First-principles data

YNiCuZn (R3m) | DFT (r2SCAN) | enthalpy of formation: -0.32 eV per atom
scheelite-type BaWO4 (I41/a) | HSE12s | computed electronic band gap: 6.42 eV
hexagonal BaRh3Pb2 (P6/mmm, hexagonal) | PET-OMat-S (machine-learned potential) | enthalpy of formation: -0.20 eV per atom
tetragonal MnVRh2 (P4/mmm, tetragonal), (4+4) SL | DFT-PBEsol (remark: doubtful) | magnetic moment per atom: 0.75 μB per atom
neptunyl(VI) fluoride, two-dimensional (2D) nanosheet | BEEF-vdW | ionization energy: 7.80 eV
WCo4Pt (F-43m) | r2SCAN+rVV10 | computed electronic band gap: 0.00 eV
hexagonal ZrCuGa (P6_3/mmc, hexagonal) | OFR2 | D(E) averaged from about 0.4 eV below to about 0.4 eV above E_F: 0.691 states/eV per atom
orthorhombic TaNi3 (Pmmn, orthorhombic) | DFT-PBEsol | D(E) averaged from about 0.4 eV below to about 0.4 eV above E_F: 0.608 states/eV per atom